DFT results

Q: What does rev-vdW-DF2 give for the reaction Ni(CH2CHCH2)(Cp)* → Ni(CH2CHCH2)* + (Cp)* on Al-terminated NiAl(100)?
A: The r(Ni···C) of the scissile bond in the transition structure is 2.69 Å, the magnitude of the TS imaginary frequency with the slab atoms held fixed is 133 cm^-1, the net Bader charge of the adsorbate at the transition state is -3.21 e and the ZPE difference between transition state and initial state is 0.05 eV.

Q: What does rev-vdW-DF2 give for the reaction Ni(CO)4* → Ni(CO)3* + CO* on Si-terminated NiSi2(111) precovered with 5.2 CH3 per nm² (cell cross-section 1.15 nm^2)?
A: The r(Ni···C) of the scissile bond in the transition structure is 2.37 Å, the magnitude of the TS imaginary frequency with the slab atoms held fixed is 105 cm^-1, the net Bader charge of the adsorbate at the transition state is -1.83 e and the ZPE difference between transition state and initial state is -0.05 eV.